Calculated properties

| Formula | Symmetry | System | Functional | Remark | Result |
|---|---|---|---|---|---|
| ZnPbSi4N2 | P-6m2 | on the lattice of ZnPbGe4N2 | rev-vdW-DF2 | - | density of states within about 0.2 eV of the Fermi energy 0.324 states/eV per atom |
| Zn2Rh3Ba | P6/mmm | (0001) in-plane biaxial strain of -2.4% | LDA | doubtful: the average over energy may be far from the value at the Fermi level itself, and can even change the other way | density of states within about 0.2 eV of the Fermi energy 1.093 states/eV per atom |
| Cd2SnO3 | P-3m1 | - | r²SCAN | - | density of states within about 0.2 eV of the Fermi energy 0.096 states/eV per atom |
| Pt5Ni4Au | P4/mmm | - | LDA | - | density of states within about 0.2 eV of the Fermi energy 1.567 states/eV per atom; spin polarization P close to the Fermi level -12.52 %; highest spin magnetic moment among all atomic sites 0.415 Bohr magnetons |
| Y4SeO2 | R-3m | (11-20) in-plane biaxial strain of -0.5% | v2-sregTM | - | density of states within about 0.2 eV of the Fermi energy 0.479 states/eV per atom |
| Ni5Sc4Y | P4/mmm | at the lattice parameters of YSc4Ir5 | PBEsol | doubtful | density of states within about 0.2 eV of the Fermi energy 0.741 states/eV per atom |
| Zr5S4 | I4/m | - | vdW-DF3-opt2 | - | density of states within about 0.2 eV of the Fermi energy 0.734 states/eV per atom |
| MoTa2Ge2Si4 | C2 | at p = 6 GPa | LAK | - | density of states within about 0.2 eV of the Fermi energy 0.277 states/eV per atom |
| GaCd3Sr4 | Pmm2 | - | PBEsol | - | density of states within about 0.2 eV of the Fermi energy 0.896 states/eV per atom; Voigt–Reuss–Hill shear modulus 10.98 GPa; Young's modulus (Voigt–Reuss–Hill average) 29.00 GPa; ν_VRH 0.320; v_L (polycrystal) 2.938 km/s; polycrystalline transverse sound velocity 1.510 km/s |
| Heusler Fe2MnSi | - | (001) plane strained biaxially by +3%, remaining dimensions unchanged | LDA+SOC | - | density of states within about 0.2 eV of the Fermi energy 1.018 states/eV per atom; highest spin magnetic moment among all atomic sites 2.445 Bohr magnetons; highest atom-resolved orbital moment m_L in absolute value 0.018 Bohr magnetons |
| PtZn8 | I4/mmm | +1% biaxial strain in the (001) plane | PBEsol | - | density of states within about 0.2 eV of the Fermi energy 0.257 states/eV per atom; ⟨σ_∥⟩ (tension positive) 0.884 GPa |
| Sc2InO | R-3m | at 3 GPa | MS1 | - | density of states within about 0.2 eV of the Fermi energy 0.299 states/eV per atom; mean carrier speed at the Fermi energy 5.072 10⁵ m/s |